Simulation summary

| Compound | Space group | System | Method | Remark | Result |
|---|---|---|---|---|---|
| 4H-silicon carbide | - | oxygen-boron pair (O$_{\mathrm{i}}$–B$_{\mathrm{C}}$), in its lowest form at each charge | HSE06 | not checked against measurements | (+2/+1) charge transition level above the VBM at -1.5% hydrostatic volume change 0.043 eV; (+2/+1) charge transition level above the VBM at +1.5% hydrostatic volume change 0.021 eV; CTL (+2/+1) referenced to the valence band edge, -2% in-plane biaxial strain on (001) 0.021 eV |
| monoclinic hafnium oxide | - | nitrogen-aluminum pair (NO–AlHf), in its lowest form at each charge | HSE06 | the supercell may bias an open shell's anisotropy; not checked against measurements | (+3/+2) charge transition level above the VBM at -1.5% hydrostatic volume change 1.488 eV; (+3/+2) charge transition level above the VBM at +1.5% hydrostatic volume change 1.600 eV; CTL (+3/+2) referenced to the valence band edge, -2% in-plane biaxial strain on (001) 1.585 eV; CTL (+3/+2) referenced to the valence band edge, +2% in-plane biaxial strain on (001) 1.536 eV; (+3/+2) charge transition level above the VBM at -1% strain under uniaxial stress along [100] 1.590 eV; (+3/+2) charge transition level above the VBM at +1% strain under uniaxial stress along [100] 1.486 eV |
| silicon (Si) | - | carbon-tin pair (C$_{\mathrm{i}}$–Sn$_{\mathrm{Si}}$), in its lowest form at each charge | HSE06 | - | (+1/0) charge transition level above the VBM at -1.5% hydrostatic volume change 0.294 eV; (+1/0) charge transition level above the VBM at +1.5% hydrostatic volume change 0.315 eV; charge transition level ε(+1/0) relative to the VBM at -2% biaxial strain in the (001) plane, most favorable defect orientation 0.150 eV; charge transition level ε(+1/0) relative to the VBM at +2% biaxial strain in the (001) plane, most favorable defect orientation 0.109 eV; thermodynamic transition level (+1/0) relative to the valence band maximum, uniaxial stress along [110] giving -1% strain, energetically preferred orientation 0.226 eV; thermodynamic transition level (+1/0) relative to the valence band maximum, uniaxial stress along [110] giving +1% strain, energetically preferred orientation 0.265 eV |
| alpha-quartz silica | - | zinc substituting for silicon (ZnSi), in its lowest form at each charge | HSE06 | the supercell may bias an open shell's anisotropy; depends on the cell's size; not checked against measurements | (0/-1) charge transition level above the VBM at -1.5% hydrostatic volume change 2.322 eV; CTL (0/-1) referenced to the valence band edge, -2% in-plane biaxial strain on (001) 2.187 eV; thermodynamic transition level (0/-1) relative to the valence band maximum, uniaxial stress along [100] giving -1% strain, energetically preferred orientation 2.362 eV; thermodynamic transition level (0/-1) relative to the valence band maximum, uniaxial stress along [100] giving +1% strain, energetically preferred orientation 2.434 eV |
| magnesium oxide (MgO) | - | vacancy-sodium pair (VO–NaMg), in its lowest form at each charge | HSE06 | the supercell may bias an open shell's anisotropy; not checked against measurements | (0/-1) charge transition level above the VBM at -1.5% hydrostatic volume change 4.450 eV; (0/-1) charge transition level above the VBM at +1.5% hydrostatic volume change 4.404 eV; charge transition level ε(0/-1) relative to the VBM at -2% biaxial strain in the (001) plane, most favorable defect orientation 4.424 eV; charge transition level ε(0/-1) relative to the VBM at +2% biaxial strain in the (001) plane, most favorable defect orientation 4.377 eV; thermodynamic transition level (0/-1) relative to the valence band maximum, uniaxial stress along [110] giving -1% strain, energetically preferred orientation 4.408 eV; thermodynamic transition level (0/-1) relative to the valence band maximum, uniaxial stress along [110] giving +1% strain, energetically preferred orientation 4.379 eV |
| aluminum nitride (AlN) | - | strontium substituting for aluminum (SrAl), in its lowest form at each charge | HSE06 | not checked against measurements | (0/-1) charge transition level above the VBM at -1.5% hydrostatic volume change 1.312 eV; (0/-1) charge transition level above the VBM at +1.5% hydrostatic volume change 1.284 eV; CTL (0/-1) referenced to the valence band edge, -2% in-plane biaxial strain on (001) 1.514 eV; CTL (0/-1) referenced to the valence band edge, +2% in-plane biaxial strain on (001) 1.061 eV; thermodynamic transition level (0/-1) relative to the valence band maximum, uniaxial stress along [100] giving -1% strain, energetically preferred orientation 1.355 eV; thermodynamic transition level (0/-1) relative to the valence band maximum, uniaxial stress along [100] giving +1% strain, energetically preferred orientation 1.262 eV |
| cuprite (cuprous oxide) | - | nitrogen substituting for oxygen (NO), in its lowest form at each charge | HSE06 | the supercell may bias an open shell's anisotropy; not checked against measurements | (0/-1) charge transition level above the VBM at -1.5% hydrostatic volume change 0.620 eV; (0/-1) charge transition level above the VBM at +1.5% hydrostatic volume change 0.639 eV; charge transition level ε(0/-1) relative to the VBM at -2% biaxial strain in the (001) plane, most favorable defect orientation 0.604 eV; charge transition level ε(0/-1) relative to the VBM at +2% biaxial strain in the (001) plane, most favorable defect orientation 0.601 eV; thermodynamic transition level (0/-1) relative to the valence band maximum, uniaxial stress along [110] giving -1% strain, energetically preferred orientation 0.619 eV; thermodynamic transition level (0/-1) relative to the valence band maximum, uniaxial stress along [110] giving +1% strain, energetically preferred orientation 0.624 eV |
| gallium phosphide (GaP) | - | vacancy-oxygen pair (VGa–OP), in its lowest form at each charge | HSE06 | not checked against measurements | (0/-1) charge transition level above the VBM at -1.5% hydrostatic volume change 0.514 eV; (0/-1) charge transition level above the VBM at +1.5% hydrostatic volume change 0.545 eV; charge transition level ε(0/-1) relative to the VBM at +2% biaxial strain in the (001) plane, most favorable defect orientation 0.390 eV; thermodynamic transition level (0/-1) relative to the valence band maximum, uniaxial stress along [110] giving -1% strain, energetically preferred orientation 0.457 eV; thermodynamic transition level (0/-1) relative to the valence band maximum, uniaxial stress along [110] giving +1% strain, energetically preferred orientation 0.513 eV |
| IGZO (InGaZnO$_4$) | No. 10 | zinc antisite on the indium site (ZnIn), with its cations ordered, in its lowest form at each charge | HSE06 | the supercell may bias an open shell's anisotropy; its two charges lie on unlike sites or axes; not checked against measurements | (0/-1) charge transition level above the VBM at -1.5% hydrostatic volume change 0.528 eV; (0/-1) charge transition level above the VBM at +1.5% hydrostatic volume change 0.529 eV; CTL (0/-1) referenced to the valence band edge, -2% in-plane biaxial strain on (001) 0.653 eV; CTL (0/-1) referenced to the valence band edge, +2% in-plane biaxial strain on (001) 0.407 eV; (0/-1) charge transition level above the VBM at -1% strain under uniaxial stress along [100] 0.518 eV; (0/-1) charge transition level above the VBM at +1% strain under uniaxial stress along [100] 0.540 eV |
| β-gallium oxide | No. 12 | molybdenum substituting for gallium (MoGa), in its lowest form at each charge | HSE06 | the supercell may bias an open shell's anisotropy; its two charges lie on unlike sites or axes; not checked against measurements | (+3/+2) charge transition level above the VBM at -1.5% hydrostatic volume change 1.296 eV; (+3/+2) charge transition level above the VBM at +1.5% hydrostatic volume change 1.436 eV; CTL (+3/+2) referenced to the valence band edge, -2% in-plane biaxial strain on (001) 1.224 eV; CTL (+3/+2) referenced to the valence band edge, +2% in-plane biaxial strain on (001) 1.448 eV; (+3/+2) charge transition level above the VBM at -1% strain under uniaxial stress along [100] 1.346 eV; (+3/+2) charge transition level above the VBM at +1% strain under uniaxial stress along [100] 1.403 eV |
| bixbyite yttrium oxide | - | oxygen divacancy (VO–VO), in its lowest form at each charge | HSE06 | the supercell may bias an open shell's anisotropy; not checked against measurements | (+1/0) charge transition level above the VBM at -1.5% hydrostatic volume change 4.583 eV; (+1/0) charge transition level above the VBM at +1.5% hydrostatic volume change 4.571 eV; charge transition level ε(+1/0) relative to the VBM at -2% biaxial strain in the (001) plane, most favorable defect orientation 4.566 eV; charge transition level ε(+1/0) relative to the VBM at +2% biaxial strain in the (001) plane, most favorable defect orientation 4.509 eV; thermodynamic transition level (+1/0) relative to the valence band maximum, uniaxial stress along [110] giving -1% strain, energetically preferred orientation 4.599 eV; thermodynamic transition level (+1/0) relative to the valence band maximum, uniaxial stress along [110] giving +1% strain, energetically preferred orientation 4.572 eV |
| alpha-Al2O3 | R-3c | bismuth substituting for aluminum, ground-state configuration in each charge state | HSE06 | the supercell may bias an open shell's anisotropy; not checked against measurements | (+1/0) charge transition level above the VBM at -1.5% hydrostatic volume change 2.843 eV; (+1/0) charge transition level above the VBM at +1.5% hydrostatic volume change 2.742 eV; CTL (+1/0) referenced to the valence band edge, -2% in-plane biaxial strain on (001) 2.946 eV; CTL (+1/0) referenced to the valence band edge, +2% in-plane biaxial strain on (001) 2.438 eV; (+1/0) charge transition level above the VBM at -1% strain under uniaxial stress along [100] 2.816 eV; (+1/0) charge transition level above the VBM at +1% strain under uniaxial stress along [100] 2.727 eV |
| zinc blende Si$_{0.5}$Ge$_{0.5}$ | - | zinc substituting for silicon (ZnSi), an ordered alloy, in its lowest form at each charge | HSE06 | not checked against measurements | (0/-1) charge transition level above the VBM at -1.5% hydrostatic volume change 0.138 eV; (0/-1) charge transition level above the VBM at +1.5% hydrostatic volume change 0.144 eV; charge transition level ε(0/-1) relative to the VBM at -2% biaxial strain in the (001) plane, most favorable defect orientation 0.108 eV; thermodynamic transition level (0/-1) relative to the valence band maximum, uniaxial stress along [110] giving -1% strain, energetically preferred orientation 0.053 eV; thermodynamic transition level (0/-1) relative to the valence band maximum, uniaxial stress along [110] giving +1% strain, energetically preferred orientation 0.124 eV |
| diamond (carbon) | - | hydrogen at an interstitial site (H$_{\mathrm{i}}$), in its lowest form at each charge | HSE06 | - | (0/-1) charge transition level above the VBM at -1.5% hydrostatic volume change 3.971 eV; (0/-1) charge transition level above the VBM at +1.5% hydrostatic volume change 3.931 eV; charge transition level ε(0/-1) relative to the VBM at -2% biaxial strain in the (001) plane, most favorable defect orientation 3.840 eV; charge transition level ε(0/-1) relative to the VBM at +2% biaxial strain in the (001) plane, most favorable defect orientation 3.636 eV; thermodynamic transition level (0/-1) relative to the valence band maximum, uniaxial stress along [110] giving -1% strain, energetically preferred orientation 3.884 eV; thermodynamic transition level (0/-1) relative to the valence band maximum, uniaxial stress along [110] giving +1% strain, energetically preferred orientation 3.847 eV |
| cubic scandium oxide | No. 206 | aluminum substituting for scandium (AlSc), in its lowest form at each charge | HSE06 | the supercell may bias an open shell's anisotropy; its two charges lie on unlike sites or axes; not checked against measurements | (+1/0) charge transition level above the VBM at -1.5% hydrostatic volume change 0.451 eV; (+1/0) charge transition level above the VBM at +1.5% hydrostatic volume change 0.530 eV; charge transition level ε(+1/0) relative to the VBM at -2% biaxial strain in the (001) plane, most favorable defect orientation 0.456 eV; charge transition level ε(+1/0) relative to the VBM at +2% biaxial strain in the (001) plane, most favorable defect orientation 0.523 eV; thermodynamic transition level (+1/0) relative to the valence band maximum, uniaxial stress along [110] giving -1% strain, energetically preferred orientation 0.476 eV; thermodynamic transition level (+1/0) relative to the valence band maximum, uniaxial stress along [110] giving +1% strain, energetically preferred orientation 0.499 eV |
| c-indium oxide | - | iridium substituting for indium (IrIn), in its lowest form at each charge | HSE06 | the supercell may bias an open shell's anisotropy; not checked against measurements | (+2/+1) charge transition level above the VBM at -1.5% hydrostatic volume change 1.103 eV; (+2/+1) charge transition level above the VBM at +1.5% hydrostatic volume change 1.183 eV; charge transition level ε(+2/+1) relative to the VBM at -2% biaxial strain in the (001) plane, most favorable defect orientation 1.050 eV; charge transition level ε(+2/+1) relative to the VBM at +2% biaxial strain in the (001) plane, most favorable defect orientation 1.205 eV; thermodynamic transition level (+2/+1) relative to the valence band maximum, uniaxial stress along [110] giving -1% strain, energetically preferred orientation 1.141 eV; thermodynamic transition level (+2/+1) relative to the valence band maximum, uniaxial stress along [110] giving +1% strain, energetically preferred orientation 1.163 eV |